Task: estimate the r2SCAN+rVV10 shifted to the HSE06 gap result for KYMnS₃ (space group Cmcm, No. 63).
Answer: long-wavelength limit of the optical refractive index n∞ 2.18, high-frequency dielectric constant 4.76, refractive index n (λ = 589 nm) 2.29, birefringence Δn at long wavelengths 0.186, Δn(589 nm) 0.247 and constringence 13

Q: What does r2SCAN+rVV10 shifted to the HSE06 gap give for Tl₅Hg₂I₄Br₅ (space group I4/mcm, No. 140)?
A: The long-wavelength limit of the optical refractive index n∞ is 2.35, the high-frequency dielectric constant is 5.52, the refractive index n (λ = 589 nm) is 2.53, the birefringence Δn at long wavelengths is 0.023, the Δn(589 nm) is 0.040 and the constringence is 8.4.

Q: What does r2SCAN+U shifted to the HSE06 gap give for Sr₃CrSbO₇ (space group I4mm, No. 107)?
A: The long-wavelength limit of the optical refractive index n∞ is 1.94, the high-frequency dielectric constant is 3.78, the refractive index n (λ = 589 nm) is 1.99, the birefringence Δn at long wavelengths is 0.031, the Δn(589 nm) is 0.039 and the direct-transition absorption onset at α = 1 × 10⁴ cm⁻¹ is 3.81 eV.

Task: estimate the r2SCAN+U shifted to the HSE06 gap result for Li₆NiCo(CO₃)₂(PO₄)₂ (space group Pm, No. 6).
Answer: long-wavelength limit of the optical refractive index n∞ 1.64, high-frequency dielectric constant 2.69, refractive index n (λ = 589 nm) 1.66, birefringence Δn at long wavelengths 0.092, Δn(589 nm) 0.096 and constringence 60

Q: What does r2SCAN shifted to the HSE06 gap give for KAc₂NbO₆ (space group C2/m, No. 12)?
A: The long-wavelength limit of the optical refractive index n∞ is 1.93, the high-frequency dielectric constant is 3.74, the refractive index n (λ = 589 nm) is 1.97, the birefringence Δn at long wavelengths is 0.023, the Δn(589 nm) is 0.025 and the constringence is 38.

Q: What does r2SCAN+U+rVV10 shifted to the HSE06 gap give for KMgVBr₆ (space group C2/c, No. 15)?
A: The long-wavelength limit of the optical refractive index n∞ is 1.82, the high-frequency dielectric constant is 3.33, the refractive index n (λ = 589 nm) is 1.89, the birefringence Δn at long wavelengths is 0.032, the Δn(589 nm) is 0.050 and the direct-transition absorption onset at α = 1 × 10⁴ cm⁻¹ is 2.71 eV.

Task: estimate the r2SCAN+U shifted to the HSE06 gap result for Ce₂Ge₃O₉ (space group P1̄, No. 2).
Answer: long-wavelength limit of the optical refractive index n∞ 1.90, high-frequency dielectric constant 3.60, refractive index n (λ = 589 nm) 1.92, birefringence Δn at long wavelengths 0.048, Δn(589 nm) 0.049 and constringence 48

Task: estimate the r2SCAN shifted to the HSE06 gap + SOC result for RbTlBeCl₄ (space group P2₁/m, No. 11).
Answer: long-wavelength limit of the optical refractive index n∞ 1.79, high-frequency dielectric constant 3.19, refractive index n (λ = 589 nm) 1.82, birefringence Δn at long wavelengths 0.017, Δn(589 nm) 0.021 and constringence 32

Task: estimate the r2SCAN+rVV10 shifted to the HSE06 gap result for C₆H₁₀N₄O (space group P1̄, No. 2).
Answer: long-wavelength limit of the optical refractive index n∞ 1.63, high-frequency dielectric constant 2.66, refractive index n (λ = 589 nm) 1.66, birefringence Δn at long wavelengths 0.329, Δn(589 nm) 0.359 and constringence 32

Task: estimate the r2SCAN+U+rVV10 shifted to the HSE06 gap result for CsTiI3 (space group C2/c).
Answer: long-wavelength limit of the optical refractive index n∞ 2.00, high-frequency dielectric constant 4.02, refractive index n (λ = 589 nm) 2.08, birefringence Δn at long wavelengths 0.034, Δn(589 nm) 0.045 and direct-transition absorption onset at α = 1 × 10⁴ cm⁻¹ 2.70 eV

Task: estimate the r2SCAN+rVV10 shifted to the HSE06 gap result for Cs₂AuI₄ (space group P4/mmm, No. 123).
Answer: long-wavelength limit of the optical refractive index n∞ 2.58, high-frequency dielectric constant 6.64, refractive index n (λ = 589 nm) 2.00, birefringence Δn at long wavelengths 1.163, Δn(589 nm) 0.322 and direct-transition absorption onset at α = 1 × 10⁴ cm⁻¹ 1.04 eV

Q: What does r2SCAN+rVV10 shifted to the HSE06 gap give for Sr₂InO₃Br (space group P4/nmm, No. 129)?
A: The long-wavelength limit of the optical refractive index n∞ is 1.90, the high-frequency dielectric constant is 3.60, the refractive index n (λ = 589 nm) is 1.94, the birefringence Δn at long wavelengths is 0.016, the Δn(589 nm) is 0.017 and the constringence is 34.

Q: What does r2SCAN shifted to the HSE06 gap give for Ca2GeB2O7 (space group P-421m)?
A: The long-wavelength limit of the optical refractive index n∞ is 1.73, the high-frequency dielectric constant is 2.99, the refractive index n (λ = 589 nm) is 1.74, the birefringence Δn at long wavelengths is 0.003, the Δn(589 nm) is 0.004 and the constringence is 68.

Q: What does r2SCAN+rVV10 shifted to the HSE06 gap give for C₈H₁₀MnN₄O₆ (space group P2₁/c, No. 14)?
A: The long-wavelength limit of the optical refractive index n∞ is 1.69, the high-frequency dielectric constant is 2.85, the refractive index n (λ = 589 nm) is 1.71, the birefringence Δn at long wavelengths is 0.309, the Δn(589 nm) is 0.329 and the constringence is 40.

Q: What does r2SCAN shifted to the HSE06 gap give for RbH₂PO₃S (space group Cm, No. 8)?
A: The long-wavelength limit of the optical refractive index n∞ is 1.66, the high-frequency dielectric constant is 2.76, the refractive index n (λ = 589 nm) is 1.68, the birefringence Δn at long wavelengths is 0.124, the Δn(589 nm) is 0.133 and the constringence is 46.

Q: What does r2SCAN+U shifted to the HSE06 gap give for Ba4CaMn2O9 (space group P321)?
A: The long-wavelength limit of the optical refractive index n∞ is 2.08, the high-frequency dielectric constant is 4.34, the refractive index n (λ = 589 nm) is 2.15, the birefringence Δn at long wavelengths is 0.075, the Δn(589 nm) is 0.090 and the constringence is 21.

Q: What does r2SCAN+U shifted to the HSE06 gap give for Cs₂BaCo₂O₆ (space group C2/m, No. 12)?
A: The long-wavelength limit of the optical refractive index n∞ is 1.87, the high-frequency dielectric constant is 3.50, the refractive index n (λ = 589 nm) is 1.98, the birefringence Δn at long wavelengths is 0.443, the Δn(589 nm) is 0.598 and the direct-transition absorption onset at α = 1 × 10⁴ cm⁻¹ is 2.47 eV.

Q: What does r2SCAN shifted to the HSE06 gap give for TlBa₂SbO₆ (space group Fm3̄m, No. 225)?
A: The long-wavelength limit of the optical refractive index n∞ is 2.16, the high-frequency dielectric constant is 4.66, the refractive index n (λ = 589 nm) is 2.28, the direct-transition absorption onset at α = 1 × 10⁴ cm⁻¹ is 1.71 eV, the calculated onset energy in excess of the band gap Eg is 0.60 eV and the direct-transition absorption onset at α = 10 × 10⁴ cm⁻¹ is 3.80 eV.

Task: estimate the r2SCAN shifted to the HSE06 gap result for Ag2Ga2Se3S (space group C2).
Answer: long-wavelength limit of the optical refractive index n∞ 2.61, high-frequency dielectric constant 6.83, refractive index n (λ = 589 nm) 2.92, birefringence Δn at long wavelengths 0.061, Δn(589 nm) 0.155 and direct-transition absorption onset at α = 1 × 10⁴ cm⁻¹ 1.81 eV

Task: estimate the r2SCAN+rVV10 shifted to the HSE06 gap result for MgHgTe₂ (space group P4̄m2, No. 115).
Answer: long-wavelength limit of the optical refractive index n∞ 2.76, high-frequency dielectric constant 7.61, refractive index n (λ = 589 nm) 3.21, birefringence Δn at long wavelengths 0.028, Δn(589 nm) 0.026 and direct-transition absorption onset at α = 1 × 10⁴ cm⁻¹ 1.46 eV

Task: estimate the r2SCAN+U shifted to the HSE06 gap result for Na2Ni(SeO4)2 (space group P-1).
Answer: long-wavelength limit of the optical refractive index n∞ 1.69, high-frequency dielectric constant 2.85, refractive index n (λ = 589 nm) 1.71, birefringence Δn at long wavelengths 0.109, Δn(589 nm) 0.115 and constringence 46

Task: estimate the r2SCAN+U shifted to the HSE06 gap result for LiNiPtO₄ (space group Imma, No. 74).
Answer: long-wavelength limit of the optical refractive index n∞ 2.50, high-frequency dielectric constant 6.27, refractive index n (λ = 589 nm) 3.34, birefringence Δn at long wavelengths 0.236, Δn(589 nm) 0.837 and direct-transition absorption onset at α = 1 × 10⁴ cm⁻¹ 2.06 eV

Task: estimate the r2SCAN+rVV10 shifted to the HSE06 gap result for CmOI (space group P4/nmm, No. 129).
Answer: long-wavelength limit of the optical refractive index n∞ 2.19, high-frequency dielectric constant 4.81, refractive index n (λ = 589 nm) 2.26, birefringence Δn at long wavelengths 0.103, Δn(589 nm) 0.115 and constringence 26

Q: What does r2SCAN shifted to the HSE06 gap give for Ca₂Mg₂GeSi (space group P4mm, No. 99)?
A: The long-wavelength limit of the optical refractive index n∞ is 3.91, the high-frequency dielectric constant is 15.3, the refractive index n (λ = 589 nm) is 5.43, the birefringence Δn at long wavelengths is 0.146, the Δn(589 nm) is 0.308 and the direct-transition absorption onset at α = 1 × 10⁴ cm⁻¹ is 0.61 eV.